Crystal & Symmetry & System & Theory & Remark & Result \\
\hline
Pb2HfRuO6 & I4/m & +2.4% biaxial strain in the (110) plane, other dimensions held & GGA-PBEsol & doubtful & strain energy per atom 19.07 meV per atom \\
ordered In₀.₅Ga₀.₅Te & I222 & ε_biax = -1% in the (010) plane & GGA-PBE & - & strain energy per atom 1.022 meV per atom; mean in-plane stress (negative in compression) -0.466 GPa \\
NbRuB & P-62m & +1.5% uniaxial strain along [11-20] & GGA-PBE & doubtful & strain energy per atom 2.617 meV per atom \\
BaSr₂Ti₃O₉ & P3̄m1 & ε_biax = +0.5% in the (0001) plane & SevenNet-0 (machine-learned potential) & - & strain energy per atom 0.651 meV per atom; mean in-plane stress (negative in compression) 1.646 GPa \\
wurtzite MgO & P6₃mc & uniaxial [0001] strain of +2.4% & GGA-PBEsol & - & strain energy per atom 1.216 meV per atom; applied uniaxial stress (σ > 0 for tension) 1.638 GPa \\
Ba3Sn2 & P43212 & +1% uniaxial strain along [001] & PET-MAD-S 1.6 (machine-learned potential) & - & strain energy per atom 0.581 meV per atom; applied uniaxial stress (σ > 0 for tension) 0.469 GPa \\
hexagonal V₂N & - & +1% [112̄0] uniaxial strain, lateral dimensions fixed & PET-OMAD-S (machine-learned potential) & - & strain energy per atom 1.302 meV per atom; applied uniaxial stress (σ > 0 for tension) 4.141 GPa \\
PtNi3 & Pmmm & +1.6% uniaxial strain along [010] & PET-OMat-S (machine-learned potential) & - & strain energy per atom 1.296 meV per atom; applied uniaxial stress (σ > 0 for tension) 2.192 GPa \\
hexagonal GaN & - & +2% [11̄00] uniaxial strain, lateral dimensions fixed & WC & - & strain energy per atom 3.940 meV per atom \\
Pt₇NiGe₃Si₅ & Pm & ε_biax = -2.4% in the (001) plane & MACE-MPA-0 (machine-learned potential) & - & strain energy per atom 13.09 meV per atom; mean in-plane stress (negative in compression) -5.769 GPa \\
ordered Si₀.₅Ge₀.₅ & Pmna & ε_biax = -1% in the (001) plane & PET-MAD-S 1.6 (machine-learned potential) & - & strain energy per atom 1.723 meV per atom; mean in-plane stress (negative in compression) -1.331 GPa \\
Nb₂Ti₃N₅ & I4/mmm & +3% [100] uniaxial strain, lateral dimensions fixed & PET-OMat-S (machine-learned potential) & - & strain energy per atom 12.24 meV per atom; applied uniaxial stress (σ > 0 for tension) 12.30 GPa \\